We ran DFT-r2SCAN on InBNAs (P3m1) and found that its formation energy is -0.2 eV per atom.
We ran DFT-PBEsol on Mg<sub>4</sub>ZrN<sub>4</sub> (P-43m) (remark: doubtful: it includes the strain energy of another functional's geometry) and found that its formation energy is -0.8 eV per atom.
We ran SevenNet-0 (machine-learned potential) on Sc<sub>3</sub>InAlN<sub>5</sub> (R3m) and found that its formation energy is -1.3 eV per atom.
We ran PET-OMat-S (machine-learned potential) on Hf<sub>4</sub>Pt<sub>7</sub>Ge<sub>6</sub> (Im-3m) and found that its formation energy is -0.6 eV per atom.